Calculated properties

Compound & Symmetry & Case & Method & Scattering efficiency S of the strongest band at Raman shifts from 120 to 400 cm⁻¹ [10⁻⁹ per cm and steradian] & Total Raman efficiency S_tot in the 120–400 cm⁻¹ window without LO lines [10⁻⁹ per cm and steradian] & Peak area of the strongest Raman mode in the 120–400 cm⁻¹ region normalized to the area of the entire spectrum [%] & Highest zone-centre vibrational wavenumber excluding the longitudinal-optical (LO) shift [cm⁻¹] \\
\hline
LaHgMo2O8 & P-1 & window: 120 400 & DFT (r2SCAN) & 79.5 & 604.7 & 6 & 954 \\